{"compound": "lepidocrocite (FeO₂H)", "space_group": "Cmcm, #63", "method": "r2SCAN+U", "hole effective mass along the c axis [m₀]": 1.5, "hole effective mass along a [m₀]": 2.5, "hole effective mass along the b axis [m₀]": 20}
{"compound": "monoclinic Sr₂CeSnO₆", "space_group": "P2₁/c, #14", "method": "r²SCAN", "hole effective mass mh* normal to the (001) plane [m₀]": 2.2, "hole effective mass along the b axis [m₀]": 3.9, "hole effective mass along a [m₀]": 4.4}
{"compound": "monoclinic Rb₃La₂DySe₆", "space_group": "C2/m, #12", "method": "r2SCAN+rVV10", "hole effective mass along a [m₀]": 0.74, "hole effective mass along the b axis [m₀]": 0.74, "hole effective mass mh* normal to the (001) plane [m₀]": 3.6}
{"compound": "monoclinic Na₃Y₂ScSe₆", "space_group": "C2/m, #12", "method": "r2SCAN+rVV10", "hole effective mass along the b axis [m₀]": 0.51, "hole effective mass along a [m₀]": 0.51, "hole effective mass mh* normal to the (001) plane [m₀]": 3.4}
{"compound": "rhombohedral TlAg₂SbCl₆", "space_group": "R3̄, #148", "method": "r2SCAN+rVV10", "ab-plane hole mass [m₀]": 2.4, "hole effective mass along the c axis [m₀]": 4.1}
{"compound": "triclinic HgNiPaSe₃", "space_group": "P1̄, #2", "method": "r2SCAN+rVV10", "mh* at 6° from [110] [m₀]": 1.3, "hole effective mass mh* at 19° from the (100) normal [m₀]": 3.1, "hole effective mass at 6° from the normal to the ab plane [m₀]": 14}
{"compound": "trigonal CsRbNaBi", "space_group": "P3̄m1, #164", "method": "r2SCAN+rVV10", "ab-plane hole mass [m₀]": 2.3, "hole effective mass along the c axis [m₀]": 2.6}
{"compound": "tetragonal Ta₂FeNiSn₂", "space_group": "I4̄2d, #122", "method": "r²SCAN", "ab-plane hole mass [m₀]": 1.4, "hole effective mass along the c axis [m₀]": 7.5}
{"compound": "tetragonal CaMg₆MnO₈", "space_group": "P4/mmm, #123", "method": "r2SCAN+U", "ab-plane hole mass [m₀]": 6.7, "hole effective mass along the c axis [m₀]": 0.90}
{"compound": "triclinic C₁₂H₁₃N₃O₄S", "space_group": "P1̄, #2", "method": "r2SCAN+rVV10", "hole effective mass along a [m₀]": 8.9, "effective hole mass at 2 degrees from the direction perpendicular to the a–c plane [m₀]": 15}
{"compound": "rhombohedral K₈I₃Br₄Cl", "space_group": "R3̄m, #166", "method": "r2SCAN+rVV10", "ab-plane hole mass [m₀]": 2.8, "hole effective mass along the c axis [m₀]": 21}
{"compound": "orthorhombic K₂AgF₃", "space_group": "Immm, #71", "method": "r²SCAN", "hole effective mass along the b axis [m₀]": 1.0, "hole effective mass along a [m₀]": 9.9}
{"compound": "monoclinic Mn₃In₂Br₈", "space_group": "C2/m, #12", "method": "r2SCAN+U+rVV10", "hole effective mass along a [m₀]": 0.93, "hole effective mass along the b axis [m₀]": 2.1, "hole effective mass mh* normal to the (001) plane [m₀]": 2.2}
{"compound": "monoclinic NaPb₂NpTe₄", "space_group": "P2/m, #10", "method": "r2SCAN+rVV10", "mh* at 11° from [101̄] [m₀]": 0.23, "mh* at 10° from [101] [m₀]": 2.5, "hole effective mass along the b axis [m₀]": 2.7}
{"compound": "C18H18N2O6", "space_group": "P-1", "method": "r2SCAN+rVV10", "effective hole mass along a direction 4 degrees from the crystallographic b axis [m₀]": 5.4, "hole effective mass mh* at 20° from the (100) normal [m₀]": 25}
{"compound": "trigonal RbNaIrBr₆", "space_group": "P312, #149", "method": "r2SCAN+rVV10", "ab-plane hole mass [m₀]": 5.3, "hole effective mass along the c axis [m₀]": 5.4}